DFT results

Crystal; System; Method; Remark; (+2/+1) charge transition level above the a-La2O3 VBM [eV]
V_O + 2 H near the a-La2O3/a-SiO2 interface; in the amorphous SiO2, 6.0 Å away from interface 1; TASK; "one site in one model; a metastable level in HSE06; the passivant doesn't stay bonded at the defect; the same calculation in HSE06 missed its lab check"; 1.31